r2SCAN with HSE06 band edges run on wurtzite GaN in P63mc, B replacing N (remark: the host's gap may be too narrow) finished: transition level above valence band (0/-1) = 1.79 eV, transition level below conduction band (0/-1) = 1.42 eV, transition level above valence band (-1/-2) = 2.50 eV, transition level below conduction band (-1/-2) = 0.72 eV
r2SCAN meta-GGA run on amorphous In-Zn oxide (In:Zn = 2:1), In atom (neighbours O at 2.10, 2.12, 2.12 and 2.18 Å; H at 1.75 Å; nearest metal In at 3.22 Å; 1.75 Å from the defect) at interstitial H (charge -1; as H on metal; nearest metals In at 1.8 Å, In at 1.9 Å, Zn at 2.9 Å, In at 3.0 Å and Zn at 3.4 Å) (remark: not checked against measurements; a learned potential made the glass; usually not the lowest form at this charge; without the cell's charged background, about 0.2 eV higher per unit of positive charge; with the core hole its sign may differ) finished: initial-state In 1s binding-energy shift (relative to its element's mean in the defect-free film) = -0.01 eV, initial-state In 1s binding-energy shift (relative to the same atom without the defect) = -0.12 eV
DD-PBE0 on HSE06 geometries run on Si-I, substitutional Sn impurity neighboring a native Si interstitial, charge +1, spin 1/2, about Cs symmetry, nucleus: Si with 3 Si at 2.33 to 2.34 Å and 1 Sn at 2.53 Å, 4.7 Å from the atom with the most spin (remark: this charge is never the stable one) finished: net spin on the atom (in its Voronoi cell) = 0.017 electrons
transition-state theory on rev-vdW-DF2//r2SCAN+rVV10 run on pristine Ru(0001), RuO4 adsorbed on a full inhibitor layer of trimethylamine (bound by NMe3 → C3H8N* + ½ H2; 3.2 per nm²), less one molecule per cell,, 1.57 nm² cell (remark: not checked against measurements; with estimated vibrations) finished: Arrhenius activation energy of molecular desorption (250 °C) = 4.12 eV, log10 of the rate constant of molecular desorption in s⁻¹ (150 °C) = -31.4, log10 of the rate constant of molecular desorption in s⁻¹ (250 °C) = -22.0, log10 of the rate constant of molecular desorption in s⁻¹ (350 °C) = -15.6
r2SCAN with half a core hole run on amorphous InGaZnO4 (cooled at 270 K/ps), O atom (of a hydroxyl; neighbours Zn at 2.00 Å (which has 4 O), In at 2.16 Å (5 O), In at 2.60 Å (6 O); H at 0.977 Å; 0.98 Å from the defect) at interstitial H (charge +1; as a hydroxyl; nearest metals Zn at 2.3 Å, In at 2.5 Å, Zn at 2.8 Å, In at 2.9 Å and Zn at 3.1 Å) (remark: such values missed their lab check; a learned potential made the glass) finished: shift of the onset of the O K-edge absorption (relative to the same atom without the defect) = 2.16 eV, shift of the centroid of the O K-edge absorption (relative to the same atom without the defect) = 1.36 eV
RPBE//r2SCAN+rVV10 run on O-covered Pt(111) at a coverage of 7.5 O atoms/nm², starting from the clean surface, 0.80 nm² cell (remark: a rebuilt layer, which a real surface needn't reach; r2SCAN+rVV10 missed its lab check on level shifts; r2SCAN+rVV10's magnetism here may be an artefact) finished: work function = 5.91 eV, change in work function from the unmodified surface = 0.41 eV
scalar-relativistic ωB97M-V run on an isolated pair of neutral Mo and Tc atoms, lowest electronic state found, relative to the separate atoms (remark: not checked against measurements) finished: interaction energy (1.3 Å apart) = 33.45 eV, interaction energy (1.4 Å apart) = 17.61 eV, interaction energy (1.5 Å apart) = 8.049 eV, interaction energy (1.6 Å apart) = 2.637 eV, interaction energy (1.8 Å apart) = -1.483 eV, interaction energy (2 Å apart) = -2.048 eV
transition-state theory on rev-vdW-DF2//r2SCAN+rVV10 run on amorphous Al2O3 with 7.2 OH per 100 Å² of surface, reaction C4H4N* + H2 → pyrrole + H* at a full inhibitor layer of pyrrole (bound by pyrrole + OH* → C4H4N* + H2O; 2.7 per nm²), 1.11 nm² cell, gas at 10 Pa (remark: r2SCAN+rVV10 missed its lab check on layers' densities and losses; one patch of a glass that a learned potential made; the slab has a lower form) finished: Arrhenius activation energy of desorption of the gaseous product (250 °C) = 0.52 eV, log10 of the rate constant of desorption of the gaseous product in s⁻¹ (250 °C) = 11.1
ωB97M-V//ωB97X-D3(BJ) run on gas-phase electron-impact dissociative ionization e + Co(NH2)2 → Co(NH2)⁺ + NH2 + 2e (remark: not checked against measurements) finished: thermochemical threshold energy at 0 K = 10.78 eV
r2SCAN with spin–orbit coupling run on Au3Cu in Pm-3m (remark: not checked against measurements) finished: Fermi surface area summed over both spins = 27.7 Å⁻², mean Fermi velocity = 10.7 ×10⁵ m/s, density of states at the Fermi level = 0.294 states/(eV atom)
HSE06 hybrid DFT run on Au on Mo's site in free-standing monolayer 2H-MoSe2 (remark: such values missed their lab check) finished: transition level above valence band (0/-1) = 1.28 eV, transition level below conduction band (0/-1) = 0.70 eV, transition level relative to the vacuum level (0/-1) = -4.44 eV
transition-state theory on r2SCAN+rVV10 run on amorphous SiO2 with 4.1 OH per 100 Å² of surface, reaction O-[C4H12NSi]* + HfCp2Cl2 → O-Hf(C5H5)2Cl* + [C4H12NSi]Cl (HfCp2Cl2 = dichlorobis(cyclopentadienyl)hafnium) at a full inhibitor layer of bis(dimethylamino)dimethylsilane (bound by SiMe2(NMe2)2 + H* → SiC4H12N* + C2H7N; 2.1 per nm²), 1.45 nm² cell, gas at 10 Pa (remark: not checked against measurements; a higher saddle may lie on the way; one patch of a glass that a learned potential made; the slab has a lower form; with estimated vibrations) finished: log10 of the prefactor of the reaction from the adsorbed state in s⁻¹ (250 °C) = 10.6, log10 of the rate constant of the reaction from the adsorbed state in s⁻¹ (250 °C) = -19.9
DFT (PBEsol) run on Y vacancy on Al-terminated D019 Al3Y(10-11), ideal cut, lowest-energy termination (remark: not checked against measurements; its lowest form is Al vacancy plus Al on Y's site; this ideal face wouldn't be stable in equilibrium) finished: effective formation energy (against the bulk, stoichiometric crystal at 300 °C) = 0.54 eV
r2SCAN+rVV10//rev-vdW-DF2 run on elementary step CH3F* → CH3* + F* on the N-terminated (10-11) surface of ε-phase TaN (remark: the same calculation in rev-vdW-DF2 missed its lab check; a structure isn't fully relaxed) finished: activation barrier from the adsorbed reactant = 0.36 eV, energy of the transition state relative to the gas-phase reactant = -0.64 eV
DD-r2SCAN run on beta-Ga2O3, S replacing O, in its lowest form at each charge (remark: not checked against measurements) finished: lowest principal value of the elastic dipole (positive if it expands the crystal) (charge +2, Fermi level at the valence band top) = 3.6 eV, middle principal value of the elastic dipole (positive if it expands the crystal) (charge +2, Fermi level at the valence band top) = 16.9 eV, highest principal value of the elastic dipole (positive if it expands the crystal) (charge +2, Fermi level at the valence band top) = 22.3 eV
transition-state theory on ωB97M-V//r2SCAN+rVV10 run on hydroxylated monoclinic ZrO2(-111) with 4.5 bridging OH nm⁻², reaction Ru(tmm)(CO)3 → Ru(tmm)(CO)2* + CO (Ru(tmm)(CO)3 = tricarbonyl(trimethylenemethane)ruthenium) at a full inhibitor layer of 3-hexyne (bound by hexyne + H* → C6H11*; 3.0 per nm²), 1.33 nm² cell, gas at 10 Pa (remark: not checked against measurements; from a constrained structure, not a true saddle; with estimated vibrations) finished: Arrhenius activation energy of the reaction from the adsorbed state (250 °C) = 4.25 eV, log10 of the rate constant of the reaction from the adsorbed state in s⁻¹ (250 °C) = -28.1, log10 of the reaction probability per collision (250 °C) = -41.7